Compound, Case, Theory, Remark, "Cu 2p3/2 core-level binding energy (CLBE, Fermi-level reference, aligned to one measured peak) [eV]", ΔBE(Cu 2p3/2) vs. the substrate peak [eV]
adsorbate-free Cu (111) facet, "surface Cu atom (bonded to 9 Cu, and to O of the adsorbate; 0.1 Å above the adsorbate-free surface's top heavy atom) beside intact adsorbed 2,2,6,6-tetramethyl-3,5-heptanedione (enol), coverage 0.67 per nm²", RPBE ΔSCF on r2SCAN+rVV10 geometries, "its lab check passed, but had no case like this", 932.46, -0.35